TiCd2PbO6 (R3), (0001) slab / band alignment in G0W0 (on r²SCAN's bands) / ionisation energy by G0W0 6.99 eV / electron affinity by G0W0 at the most stable face 4.50 eV